| Crystal | Method | C-H distance in the transition state (breaking bond) [Å] | Magnitude of the transition state's imaginary frequency (rigid slab) [cm-1] | Net Bader charge on the adsorbate in the transition state [e] | Zero-point correction to the forward barrier [eV] |
|---|---|---|---|---|---|
| decomposition of adsorbed Hf(CH₃) to adsorbed Hf(CH₂) and adsorbed H on silicon-terminated HfSi(210) (indexed with b < c < a) | rev-vdW-DF2 | 1.75 | 723 | -0.13 | -0.16 |